DFT results

crystal  case  theory  remark  ΔEB(Ga 2p) with respect to the pristine-film Ga average [eV]
low-density non-crystalline InGaZnO4 (mass density 5.24 g/cm³)  Ga atom (with a share of the trapped electrons; neighbours O at 1.85, 1.86 and 1.97 Å; nearest metal Ga at 2.67 Å; 1.67 Å from the defect) at an O vacancy (charge 0; the missing O was bonded to 2 Ga and 1 Zn; nearest metals Ga at 1.6 Å, Ga at 1.7 Å, Zn at 2.6 Å, Ga at 3.3 Å and Zn at 3.5 Å)  HSE06 ΔSCF on r²SCAN geometries  not checked against measurements; a learned potential made the glass  -0.27